| formula | symmetry | system | functional | remark | result |
|---|---|---|---|---|---|
| a parallel bilayer of BN in Ab Bc stacking | - | under a vertical pressure of 8 GPa, sites lettered from the bottom, anions in capitals | r2SCAN+rVV10 | not checked against measurements | energy of the valence band top at K measured from the vacuum level above -5.882 eV; wavefunction weight on layer 1 from the bottom at the valence band edge E_v 100 %; wavefunction weight on layer 2 from the bottom at the valence band edge E_v 0.00 %; E_C(M) − E_vac,top -0.922 eV; contribution of layer 1 from the bottom to the conduction band minimum 31 %; contribution of layer 2 from the bottom to the conduction band minimum 69 % |
| 3C-GaP | - | O_P defect, charge 0, spin 1/2, about C3v symmetry, nucleus: P with 4 Ga at 2.35 to 2.36 Å, 2.36 Å from the atom with the most spin, mean of 3 alike | HSE06 | the isotropic part lacks core polarization | smallest-magnitude principal value of the ³¹P hyperfine tensor 64.8 MHz; median-magnitude eigenvalue of A(³¹P) 68.3 MHz; largest-magnitude principal value of the ³¹P hyperfine tensor 106 MHz |
| an isolated pair of neutral P and As atoms | - | lowest electronic state found, relative to the separate atoms | scalar-relativistic LDA | not checked against measurements | interaction energy at a separation of 1.1 Å 50.35 eV; interaction energy at a separation of 1.2 Å 31.11 eV; interaction energy at a separation of 1.3 Å 17.73 eV; interaction energy at a separation of 1.4 Å 8.608 eV; interaction energy at a separation of 1.5 Å 2.561 eV; interaction energy at a separation of 1.6 Å -1.303 eV |
| Si0.75Ge0.25(001)-(2×1) at the Si in-plane lattice parameter (ε = −1.0%), otherwise clean | - | reaction H* + H* → H2(g) (recombinative desorption) at neighbouring atoms of two dimers in one row (Si-H and Ge-H), in-plane supercell area 2.36 nm² | rev-vdW-DF2//r2SCAN+rVV10 | r2SCAN+rVV10 missed its lab check on barriers; one random arrangement of the alloy | reaction barrier 1.43 eV; reverse barrier from the adsorbed products 0.51 eV |
| aqueous cleavage of the Si-H bond of SiH(SiH3)2-H (a cluster model of silicon) by acid hydrolysis with H3O⁺ | - | 3 extra explicit H2O, [etchant] = 1 M, direct route, no adduct | ωB97M-V/SMD//B3LYP-D4 | this method missed its lab check; probably too high, as the hydronium must stay beside the bond | G(reactant complex) − G(separated reactants) at 25 °C 33.9 kJ mol⁻¹; Gibbs free energy of activation for Si–O bond formation, Si–H bond cleavage and 2 H transfers at 25 °C relative to the separated reactants 138.9 kJ mol⁻¹; G(product complex) − G(separated reactants) at 25 °C 1.7 kJ mol⁻¹ |
| the gas-phase dissociative electron attachment e⁻ + SiMe2(NC4H8) → SiMe(NC4H8) + CH3⁻ | - | ligand: pyrrolidino | PBE0-D3(BJ)//ωB97X-D3(BJ) | not checked against measurements | 0 K thermochemical threshold energy 2.24 eV |
| zircon-type ZrSiO4 | - | P_Zr defect | DD-RSH-CAM | the carriers may be the host's own; a charge may not be stable; this method missed its lab check | minimum stable charge state -3 e |
| non-crystalline InGaZnO4 | - | O atom (bonded to 2 In and 1 Ga; 2.10 Å from the defect) at interstitial H (charge -1; as a hydroxyl; nearest metals Ga at 2.7 Å, In at 2.8 Å, In at 2.8 Å, Zn at 2.9 Å and In at 2.9 Å) | LAK on r2SCAN geometries | such values missed their lab check; a learned potential made the glass; it may ionize in a larger cell; metals trap two of the electrons, and in HSE06 such forms are almost never as stable as charge +1 | ¹⁷O C_Q 4.62 MHz |
| amorphous In-Ga-Zn-O (In:Ga:Zn = 4:1:1) | - | O atom (bonded to 4 In; to 3 In without the defect; 2.40 Å from the defect) at an O vacancy holding one H (charge -1; as H on metal; the missing O was bonded to 4 In; nearest metals In at 1.8 Å, In at 2.0 Å, In at 2.6 Å, In at 2.8 Å and In at 3.4 Å) | r2SCAN | such values missed their lab check; a learned potential made the glass; it may ionize in a larger cell; metals trap two of the electrons, and in HSE06 such forms are almost never as stable as charge +1 | ¹⁷O C_Q 2.45 MHz; quadrupolar asymmetry parameter η_Q 0.33 |
| isolated neutral Ca–Hf diatomic system | - | lowest state found, head-on (180° c.m. scattering), c.m. energies | scalar-relativistic Hartree-Fock | not checked against measurements | minimum interatomic separation R_min in a collision at 300 eV 0.843 Å; minimum interatomic separation R_min in a collision at 1000 eV 0.605 Å; minimum interatomic separation R_min in a collision at 3000 eV 0.4314 Å |
| single Ni atom on unsupported 1H-phase MoS2 monolayer with a Mo vacancy and three of the S atoms bonded to it also missing, cut from the upper face | - | - | RPBE on r2SCAN+rVV10 geometries | the same calculation in r2SCAN+rVV10 missed its lab check | −ΔE_ads at the most stable site, relative to the free atom 4.71 eV; energy of the most strongly bound site measured from the adatom state on the pristine sheet -2.06 eV |
| polar orthorhombic (Pca21) ZrO2 with Si on 6.25% of the cation sites | - | clamped to the polar phase's (001) plane at +3% biaxial strain, in its own lowest orientation, one quasi-random Zr30Si2O64 cell | r2SCAN+rVV10 | the best-oriented polar phase is strongly distorted | volume per cation 35.33 Å^3; σ_in-plane, mean (+ tensile, − compressive) 6.4 GPa |
| gas-phase oxygen transfer Ru(PhEt) + N2O → RuO(PhEt) + N2 | - | PhEt: ethylbenzene | PBE0-D3(BJ)//ωB97X-D3(BJ) (ωB97X-V for some structures) | the same calculation in ωB97M-V missed its lab check on activation energies; a lower saddle may exist | activation enthalpy at 298 K relative to the separated reactants on the singlet surface -23.4 kJ mol⁻¹ |
| HfF4 in the amorphous phase | - | reaction HfBr3* + F* + HBr(g) → HfBr4* + HF(g) at a top Hf atom (originally bonded to 6 F), 1.39 nm² slab cell | RPBE//r2SCAN+rVV10 | not checked against measurements; a state may be metastable; one site of one small amorphous model | ΔE of ligand uptake 0.96 eV |
| B20 CoSi | P213 | structure optimized with r2SCAN | HSE06 + Boltzmann transport with a constant mean free path | the same calculation in r2SCAN missed its lab check; its Fermi surface is small, so slight doping could change this greatly; may not be converged | 295 K ordinary Hall coeff. (low field, − for electrons, + for holes) -190 ×10⁻¹⁰ m³/C |
| solid C2H8ClNOSi (SMILES C[N+]1(C)O[SiH2-]1Cl) | - | molecular crystal in the P-1 structure, primitive cell of 2 formula units | r2SCAN+rVV10//rev-vdW-DF2 | the same calculation in rev-vdW-DF2 missed its lab check on differences between like compounds; the molecule's bonding changes as it leaves the crystal | electronic energy change on sublimation (no vibrational terms) 70.5 kJ mol⁻¹; ΔH_sub(298 K) 64.9 kJ mol⁻¹ |
| reaction W(Cp)* → W* + (Cp)* on W(110) | - | - | optB88-vdW//rev-vdW-DF2 | this method puts whole depositions too far uphill | reaction energy with each species adsorbed separately 0.12 eV |
| β-Si3N4 | - | O_i–C_N pair, charge +1, Cs symmetry, atom: the defect's C, with 1 O and 2 Si as neighbours | r2SCAN | - | maximum eigenvalue of the atom's 3×3 on-site Hessian block (all other atoms frozen) 74.0 eV/Å²; middle eigenvalue of the on-site force-constant matrix with all other atoms held fixed 36.4 eV/Å²; self-force constant along the softest principal axis with the rest of the lattice frozen 7.08 eV/Å² |
| ferroelectric Pca2_1 Hf0.5Zr0.5O2(001) film sandwiched between Mo(110) electrodes under short-circuit conditions | - | t = 8 cation layers, ordered alloy, bcc Mo strained to film, monodomain, abrupt interfaces, P = 0 for cubic fluorite, +1/2 O per outermost cation at top interface, P up (toward top) | r2SCAN+rVV10 | the same calculation in HSE06 missed its lab check | electron barrier Φ_e at the interface with negative bound polarization charge 1.59 eV; electron Schottky barrier height with polarization pointing toward the interface 1.50 eV; E_F − E_V at the interface that the polarisation points away from 3.01 eV; φ_Bp at the interface where P points from the film into the electrode 3.11 eV |
| intermediate in the formation of Nb(NH2NH)Br4 and HBr from NbBr5 and N2H4 by vapor-phase protonolysis | - | S = 0, reacting bonds present: only the original H-N and the newly formed Nb-N | ωB97X-D3(BJ) | - | entropy difference ΔS vs. free reactants (298 K, 1 bar) -173.4 J/(mol K); Br–H bond length (additional bond between the reactants) 2.12 Å; MBO(Br–H) for the additional bond between reactants 1 and 2 0.27; sum of Hirshfeld charges on the atoms of the first reactant -0.33 e |
| aqueous-phase scission of the silicon–oxygen bond in Si(OSiH3)(OH)2-OH (a molecular model for SiO2) by H3PO4 | - | 3 additional explicit water molecules, 1 M etchant, associative mechanism | ωB97M-V/C-PCM//B3LYP-D4 | this method missed its lab check; the change with temperature is unreliable | log10(k_Eyring/s⁻¹) per bond at 80 °C with 1 mol/L etchant 3.8; log10(k_Eyring/s⁻¹) per bond at 160 °C with 1 mol/L etchant 3.6 |
| Y5Si3H | P63/mcm | structure optimized with r2SCAN | LAK + Boltzmann transport with a constant relaxation time | the same calculation in r2SCAN missed its lab check on Hall coefficients for a constant mean free path; a lower, magnetic state may exist; the mean Hall coefficient's sign depends on the scattering that is assumed; so anisotropic that a polycrystal's value can lie far from the mean | ordinary Hall coefficient for B ∥ a and ω_cτ ≪ 1 at 295 K (R_H < 0 for electrons) -13.3 ×10⁻¹⁰ m³/C; R_H (ordinary, B → 0, B ∥ c, T = 295 K, negative if electron-like) 24.9 ×10⁻¹⁰ m³/C; ordinary Hall coefficient R_0 in the weak-field limit at 295 K, averaged over directions (negative for electron-like carriers) -0.604 ×10⁻¹⁰ m³/C |
| reaction NiCp(NO)* → Ni(NO)* + (Cp)* on Ni-terminated δ-Ni2Si(100) (axes b < a < c) | - | - | optB88-vdW//rev-vdW-DF2 | this method puts whole depositions too far uphill | reaction energy with each species adsorbed separately 0.26 eV |
| wurtzite AlN | - | Ge_N defect, charge 0, spin 1/2, about C1 symmetry, nucleus: N with 4 Al at 1.87 to 1.89 Å, 3.13 Å from the atom with the most spin, mean of 2 alike | HSE06 | - | ¹⁴N isotropic hyperfine coupling constant 5.42 MHz; dipolar hyperfine coupling T of ¹⁴N (A∥ = A_iso + 2T) 1.51 MHz; quadrupolar coupling constant C_Q for nitrogen-14 -0.57 MHz; electric field gradient asymmetry parameter 0.74; spin density integrated over the atom's Voronoi cell 0.029 electrons; s contribution to the site's PAW-sphere spin magnetisation 0.002 electrons |